Calculated properties

Q: What does r²SCAN give for Mn3Fe4Co9 in #221?
A: The shear modulus is 121 GPa and the Young modulus is 302 GPa.

Task: estimate the r²SCAN result for Ta2Au2C in #164.
Answer: shear modulus 58 GPa and Young modulus 158 GPa

Q: What does r²SCAN give for Mg15Ti16RuO48 in #146?
A: The shear modulus is 86 GPa and the Young modulus is 223 GPa.

Q: What does r²SCAN give for Rb2B3C13 in P6/mmm?
A: The shear modulus is 60 GPa and the Young modulus is 149 GPa.

Task: estimate the r²SCAN result for CsMgAlH6 in #74.
Answer: shear modulus 27 GPa and Young modulus 65 GPa

Task: estimate the r²SCAN result for Mo2GaB2 in Pmmn.
Answer: shear modulus 164 GPa and Young modulus 405 GPa

Q: What does r²SCAN give for Zr36OsAu17C18 in #187?
A: The shear modulus is 53 GPa and the Young modulus is 144 GPa.

Task: estimate the r²SCAN result for BiMg3Al5Te9 in #1.
Answer: shear modulus 17 GPa and Young modulus 42 GPa

Q: What does r²SCAN give for MgNiPt4Zn4 in #83?
A: The shear modulus is 69 GPa and the Young modulus is 182 GPa.

Q: What does r²SCAN give for Sr3Pd4H12 in P4/mmm?
A: The shear modulus is 43 GPa and the Young modulus is 109 GPa.

Q: What does r²SCAN give for Li2SrGeS4 in #121?
A: The shear modulus is 26 GPa and the Young modulus is 64 GPa.

Q: What does r²SCAN+rVV10 give for Ag2BeSiSe2S2 in #7?
A: The shear modulus is 22 GPa and the Young modulus is 59 GPa.

Q: What does r²SCAN give for Ir2PbSn3Ge2 in #4?
A: The shear modulus is 21 GPa and the Young modulus is 57 GPa.

Q: What does r²SCAN+rVV10 give for KRh2Sb2 in #62?
A: The shear modulus is 24 GPa and the Young modulus is 65 GPa.

Q: What does r²SCAN give for Ca3CdSe3S in #221?
A: The shear modulus is 35 GPa and the Young modulus is 88 GPa.

Task: estimate the r²SCAN+rVV10 result for Sc7Ta2N11 in #123.
Answer: shear modulus 113 GPa and Young modulus 291 GPa

Task: estimate the r²SCAN result for GeTa4Mo4Se15 in #8.
Answer: shear modulus 21 GPa and Young modulus 52 GPa

Task: estimate the r²SCAN+U result for Tm2V2O7 in #4.
Answer: shear modulus 86 GPa and Young modulus 224 GPa

Q: What does r²SCAN give for MgZrRh2 in #225?
A: The shear modulus is 71 GPa and the Young modulus is 185 GPa.

Task: estimate the r²SCAN result for MnCo2Si3 in #65.
Answer: shear modulus 96 GPa and Young modulus 254 GPa

Q: What does r²SCAN give for GeSiS4 in #82?
A: The shear modulus is 19 GPa and the Young modulus is 46 GPa.

Q: What does r²SCAN give for MgCd4O5 in #87?
A: The shear modulus is 60 GPa and the Young modulus is 159 GPa.

Task: estimate the r²SCAN result for SnClF3 in I41/a.
Answer: shear modulus 4 GPa and Young modulus 9 GPa

Task: estimate the r²SCAN+rVV10 result for MgPS3F in #148.
Answer: shear modulus 15 GPa and Young modulus 37 GPa

Q: What does r²SCAN give for Ti2Pt2C in #164?
A: The shear modulus is 76 GPa and the Young modulus is 204 GPa.

Q: What does r²SCAN give for La3B3N in #2?
A: The shear modulus is 45 GPa and the Young modulus is 110 GPa.

Task: estimate the r²SCAN result for BaC3F in #164.
Answer: shear modulus 65 GPa and Young modulus 165 GPa

Task: estimate the r²SCAN result for GaSiHS in Pnma.
Answer: shear modulus 25 GPa and Young modulus 58 GPa

Task: estimate the r²SCAN result for Nd4SmTbTa2N8 in #5.
Answer: shear modulus 110 GPa and Young modulus 271 GPa

Q: What does r²SCAN give for In17PaMo2TcO36 in #1?
A: The shear modulus is 63 GPa and the Young modulus is 169 GPa.

Task: estimate the r²SCAN+rVV10 result for Li4Ho3ScTe8 in #166.
Answer: shear modulus 25 GPa and Young modulus 61 GPa

Task: estimate the r²SCAN+rVV10 result for RbScAl4CTeSe5 in Cm.
Answer: shear modulus 32 GPa and Young modulus 83 GPa